{"compound": "ordered W0.5Mo0.5Al5", "space_group": "P312, No. 149", "method": "DFT-r2SCAN", "density of states within about 0.4 eV of the Fermi energy [states/eV per atom]": 0.167}
{"compound": "Sc5NiN6", "space_group": "P-3m1, No. 164", "method": "DFT-r2SCAN", "remark": "doubtful", "density of states within about 0.4 eV of the Fermi energy [states/eV per atom]": 0.217, "near-EF spin polarization [%]": 96.28}
{"compound": "Mo7RuN8", "space_group": "P-3m1, No. 164", "system": "-1.5% (0001) biaxial strain", "method": "DFT-r2SCAN", "density of states within about 0.4 eV of the Fermi energy [states/eV per atom]": 0.440}
{"compound": "RhCo2", "space_group": "P-6m2, No. 187", "system": "[0001] axis strained uniaxially by -2%", "method": "DFT-PBE", "density of states within about 0.4 eV of the Fermi energy [states/eV per atom]": 1.145, "near-EF spin polarization [%]": -26.52, "largest on-site spin moment [μB]": 1.913, "applied uniaxial stress (σ > 0 for tension) [GPa]": -7.023}
{"compound": "AuCu9Ga2", "space_group": "P3m1, No. 156", "system": "-0.8% (0001) biaxial strain", "method": "AM05", "remark": "doubtful", "density of states within about 0.4 eV of the Fermi energy [states/eV per atom]": 0.317}
{"compound": "Mn", "space_group": "Fmmm", "system": "at 10 GPa", "experiment": "Mn (γ) at ambient pressure: ordered moment = 2.3 μB (for Mn, antiferromagnetic state)", "method": "DFT-PBE", "density of states within about 0.4 eV of the Fermi energy [states/eV per atom]": 1.670, "largest on-site spin moment [μB]": 1.207}
{"compound": "Fe3GaC", "space_group": "Pm-3m, No. 221", "system": "ferromagnetic", "method": "DFT-PBEsol", "density of states within about 0.4 eV of the Fermi energy [states/eV per atom]": 0.949, "near-EF spin polarization [%]": -40.23, "largest on-site spin moment [μB]": 1.090}
{"compound": "SnTiNb2S8", "space_group": "P3m1, No. 156", "system": "at the lattice parameters of SnZrNb2S8", "method": "DFT (LDA)", "density of states within about 0.4 eV of the Fermi energy [states/eV per atom]": 0.396}
{"compound": "NbReS2Te2", "space_group": "Pmn21, No. 31", "system": "+1.2% (001) biaxial strain", "method": "DFT (LDA)", "density of states within about 0.4 eV of the Fermi energy [states/eV per atom]": 0.428, "strain energy per atom [meV/atom]": 3.267, "average of the two in-plane principal stresses (tension taken as positive) [GPa]": 2.052}
{"compound": "Ti2NbCo8Cu", "space_group": "Pmm2, No. 25", "system": "-2% (001) biaxial strain", "method": "DFT-PBEsol", "density of states within about 0.4 eV of the Fermi energy [states/eV per atom]": 1.314, "strain energy per atom [meV/atom]": 11.41, "average of the two in-plane principal stresses (tension taken as positive) [GPa]": -7.985}
{"compound": "ZrNbRu2Si2", "space_group": "Pm, No. 6", "method": "vdW-DF-C09", "density of states within about 0.4 eV of the Fermi energy [states/eV per atom]": 0.624}
{"compound": "ordered Hf0.25Ti0.75Si", "space_group": "Pmn21, No. 31", "system": "Pmn21 site ordering, fraction of unlike pairs = 20%", "method": "LAK", "density of states within about 0.4 eV of the Fermi energy [states/eV per atom]": 0.331}